| formula | space group | case | method | remark | result |
|---|---|---|---|---|---|
| ZrSi2 | Cmcm | C49 phase (c < a < b setting), (010)[100] shear, remaining stress components relaxed to zero | r2SCAN meta-GGA | - | G (small strain) 116 GPa |
| pristine Cu(111) | - | C atom (in a molecule with no bond to the surface; bonded to H and 2 C; one of 6 alike) of intact adsorbed benzene, θ = 1.14 nm⁻² | r2SCAN on r2SCAN+rVV10 geometries | a charge-transfer final state, so the main line may lie higher | Bader charge of C with the core hole (hole charge included) -1.28 e; ΔN_Bader of the adsorbate (core-hole state minus ground state, overestimates charge transfer) 0.69 |